Simulation summary

formula & case & functional & remark & E$_{TS}$ relative to the gas-phase reactant [eV] \\
\hline
bond cleavage in CH$_{3}$CH$_{2}$OH* yielding CH$_{3}$CHOH* and H* on the (111) facet of Rh after preadsorption of 1.9 C5H4Et per nm² & slab area 1.57 × 10⁻¹⁴ cm² per cell & RPBE//rev-vdW-DF2 & any barrier to entering the layer is left out & 0.83 \\
reaction Ir(cod)(Cp)* → Ir(cod)* + (Cp)* on Ir(211) precovered with 7.7 NH per nm² & 1.82 nm² cell, cod: 1,5-cyclooctadiene & rev-vdW-DF2 & this method missed its lab check on clean surfaces' barriers; a lower path may have been missed; DFT didn't follow the whole path & 0.93 \\
β-hydrogen elimination Ru(C2H5)Cp(CO)2* → Ru(C2H4)Cp(CO)2* + H* over Ru(0001) precovered with 3.1 C$_{2}$H$_{5}$ per nm² & slab area 1.59 × 10⁻¹⁴ cm² per cell & r2SCAN+rVV10//rev-vdW-DF2 & the same calculation in rev-vdW-DF2 missed its lab check on clean surfaces' barriers; the barrier may be too high, as the path starts above the reactants' lowest state; any barrier to entering the layer is left out & -2.06 \\
MoBr$_{4}$* → MoBr$_{3}$* + Br* on Mo(110) precovered with 10.7 O/nm² & slab area 1.12 × 10⁻¹⁴ cm² per cell & optB88-vdW//rev-vdW-DF2 & the same calculation in rev-vdW-DF2 missed its lab check on clean surfaces' barriers; the layer has a lower arrangement that the search missed; the layer rearranges into a higher form than its reference, and a lower one may exist & -2.87 \\